First-principles data

Within r2SCAN, SrPbAlNbO6 (space group F-43m) (remark: doubtful: the cell and its end members may not have kept one structure) is found to have a ΔE_mix vs. Fm-3m Sr2AlNbO6 and Fm-3m Pb2AlNbO6 of -0.456 meV/atom.
Within WC, MoZrCrRu (space group P4mm, #99) is found to have a D(E) averaged from about 0.2 eV below to about 0.2 eV above EF of 0.508 states/eV per atom and a mean magnitude of the group velocity on the Fermi surface of 3.188 10⁵ m/s.
AgAl4 (space group I4/m) was studied in EAM (force field), where its V/N equals 16.7 Å3/atom.
Within SevenNet-l3i5 (machine-learned potential), monoclinic barium bismuthate (space group C2/m, #12) ((001)-plane biaxial strain: +2%, cell clamped out of plane) is found to have an elastic strain energy of 9.824 meV/atom and a direction-averaged in-plane stress σip (positive for tension) of 4.395 GPa.
Within r2SCAN, VMo3N4 (space group P-6m2) is found to have a basal-plane resistivity due to electron-phonon scattering at 300 K of 21.50 uOhm cm, a phonon-limited resistivity along the c axis at 300 K of 109.3 uOhm cm, a λ of 0.958 and a 300 K electron mean free path of 3.435 nm.
Within r2SCAN, YInAl2N4 (space group I-4, #82) (+3% equibiaxial strain in (001)) is found to have an elastic strain energy of 7.496 meV/atom and a direction-averaged in-plane stress σip (positive for tension) of 2.763 GPa.
ordered MgSiAs1.5P0.5 (space group C2, #5) was studied in PBEsol, where its hole effective mass (harmonic mean over directions) equals 0.251 m_e, its Voigt–Reuss–Hill shear modulus equals 28.12 GPa, its isotropic Young's modulus in the Voigt–Reuss–Hill (VRH) scheme equals 73.80 GPa, its highest Gamma-point phonon wavenumber of the calculated cell equals 452.9 cm^-1, its ΔE_mix vs. I-42d MgSiP2 and I-42d MgSiAs2 equals 2.105 meV/atom and its isotropic Poisson ratio (VRH) equals 0.312.
Within r²SCAN0, GeSi2 (space group Imma, #74) (uniaxial strain ε = -0.5% along [010]) is found to have a computed lowest direct bandgap of 2.371 eV.
Mg3TaN3 (space group Cmcm, #63) ((100)-plane biaxial strain: +2%, cell clamped out of plane) was studied in r2SCAN, where its frequency of the lowest Γ-point optical mode (negative values denote imaginary frequencies) equals 64.49 cm^-1.
Within r²SCAN-L, HfRh2Cu (space group Fm-3m, #225) is found to have a D(E) averaged from about 0.2 eV below to about 0.2 eV above EF of 0.792 states/eV per atom and a mean magnitude of the group velocity on the Fermi surface of 3.122 10⁵ m/s.
Within r2SCAN, SrThF6 (space group Fm-3m, #225) (remark: without LO-TO splitting) is found to have a top zone-centre optical mode of 560 cm^-1.
LiIn2AsTe2 (space group I-4m2, #119) was studied in PBEsol+D3, where its computed lowest direct bandgap equals 0.632 eV.
Ta5MoSi2 (space group P-4m2) was studied in r2SCAN, where its E_f equals -0.34 eV/atom.
WMo2STe3Se2 (space group Cm, #8) was studied in rev-vdW-DF2, where its V/N equals 23.8 Å3/atom.
Within r2SCAN, Ba2LuPO6 (space group Fm-3m) (remark: without LO-TO splitting) is found to have a top zone-centre optical mode of 755 cm^-1.
Within SOGGA, Ga2AsN (space group Cm, #8) is found to have a computed VBM–CBM gap of 0.46 eV.
Within HSE06, ordered Sc0.2Ga0.8N (space group I-4m2, #119) (lattice parameters set to ScAl4N5 values) is found to have a computed lowest direct bandgap of 3.692 eV.
Within PBEsol, HfSn2PtS8 (space group C2/m, #12) (+3% equibiaxial strain in (100)) is found to have a frequency of the lowest Γ-point optical mode (negative values denote imaginary frequencies) of -57.80 cm^-1.
Within HSE12s, MgNi2Al (space group P4/mmm, #123) (uniaxial strain ε = +0.75% along [110]) (remark: without LO-TO splitting) is found to have a top zone-centre optical mode of 322 cm^-1.
MgAl4As4Se (space group R3m, #160) was studied in TASK, where its average electron effective mass equals 0.34 m_e.
RuCu4 (space group R-3m, #166) was studied in HISS, where its D(E) averaged from about 0.2 eV below to about 0.2 eV above EF equals 0.403 states/eV per atom.
2H-silicon carbide (uniaxial strain ε = -1.2% along [1-100]) was studied in HSE06, where its computed VBM–CBM gap equals 3.13 eV. As measured, unstrained SiC (2H, P63mc) has a band gap of 3.3 eV (298 K, indirect, approximate).
Within HISS, CsRb2TlCl6 (space group R3, #146) is found to have a computed lowest direct bandgap of 4.727 eV, a Voigt–Reuss–Hill shear modulus of 4.97 GPa, an isotropic Young's modulus in the Voigt–Reuss–Hill (VRH) scheme of 13.39 GPa, a stiffness matrix element C11 of 24.17 GPa, a stiffness matrix element C12 of 14.55 GPa and a stiffness matrix element C13 of 11.28 GPa.
ordered In0.25Al0.75P0.5Sb0.5 (space group Cm, #8) ((001)-plane biaxial strain: +2%, cell clamped out of plane) was studied in r²SCAN+SOC, where its elastic strain energy equals 9.580 meV/atom and its direction-averaged in-plane stress σip (positive for tension) equals 2.846 GPa.